Computed values

r2SCAN predicts that Ca on Ti's site in cubic SrTiO3 in Pm-3m has a Bader charge on Ca for defect charge state q = 0 of 1.53 e and a Bader charge on Ca for defect charge state q = -2 of 1.50 e.